PBEsol gives a two-dimensional crystal of HfSn2S5Se (strained -0.75% along both in-plane axes) a strain energy of 1.413 meV atom⁻¹ and an average in-plane stress σ2D (+ tensile, − compressive) of -0.675 N/m.
PET-OMat-S (machine-learned potential) predicts that a two-dimensional crystal of ZrSnSe4 (uniaxially strained in-plane by +0.5%, normal to a shortest lattice vector) has a strain energy of 0.143 meV atom⁻¹ and a uniaxial stress as force per unit width (positive for tension) of 0.220 N/m.
LDA gives hexagonal SiGe (P-6m2) (biaxial ε∥ = +0.8%, (10-10) plane) a strain energy of 1.631 meV atom⁻¹ and a mean in-plane stress (negative in compression) of 1.535 GPa.
PBEsol gives monoclinic Ti3GeO8 (Cm) (biaxial ε∥ = +3%, (100) plane) a strain energy of 17.06 meV atom⁻¹ and a mean in-plane stress (negative in compression) of 8.164 GPa.
PBEsol predicts that monoclinic Mg4Se3Te (Cm) (biaxial ε∥ = +3%, (001) plane) has a strain energy of 8.393 meV atom⁻¹ and a mean in-plane stress (negative in compression) of 1.596 GPa.
r2SCAN predicts that In2GaAl2P5 (R3m) (+1.2% uniaxial strain along [1-100]) has a strain energy of 1.166 meV atom⁻¹ and a uniaxial stress (+ tensile, − compressive) of 1.387 GPa.
GFN1-xTB (tight binding) predicts that tetragonal SnSi3 (P-4m2) ([001], [100] shear strain component = +2.4%) has a strain energy of 1.678 meV atom⁻¹ and a τ of 0.931 GPa.
r2SCAN gives rhombohedral CdZnSSe (R3m) (biaxial ε∥ = +1%, (0001) plane) a strain energy of 1.502 meV atom⁻¹ and a mean in-plane stress (negative in compression) of 0.993 GPa.
PBEsol predicts that rutile GeO2 (P4_2/mnm) (biaxial ε∥ = +0.5%, (001) plane) has a strain energy of 0.440 meV atom⁻¹ and a mean in-plane stress (negative in compression) of 1.828 GPa.
MACE-MPA-0 (machine-learned potential) predicts that monoclinic Fe4CoPtNi4 (Pm) (biaxial ε∥ = +1.5%, (001) plane) has a strain energy of 5.959 meV atom⁻¹ and a mean in-plane stress (negative in compression) of 5.115 GPa.
PET-OMAD-S (machine-learned potential) gives orthorhombic W2MoSi6 (C222) (biaxial ε∥ = +2.4%, (100) plane) a strain energy of 21.01 meV atom⁻¹ and a mean in-plane stress (negative in compression) of 9.977 GPa.
SevenNet-l3i5 (machine-learned potential) predicts that tetragonal Li3Cr2Zn3 (P4mm) (biaxial ε∥ = +1%, (001) plane) (remark: doubtful: it relaxed to a cell whose proportions differ from the given one's by over 8%) has a strain energy of 0.482 meV atom⁻¹ and a mean in-plane stress (negative in compression) of 0.489 GPa.